First-principles data

Q: What does PBEsol give for TaNbP2 [Pc]?
A: The formation energy is -1.06 eV per atom.

Q: What does SevenNet-l3i5 (machine-learned potential) give for RbLaRu2O6 [P4/mmm]?
A: The formation energy is -1.65 eV per atom.

Q: What does PBEsol give for MgZnHgTe3 [Imm2]?
A: The formation energy is -0.44 eV per atom.

Task: estimate the PBE result for Ga2AlAs3 [P63mc].
Answer: formation energy -0.38 eV per atom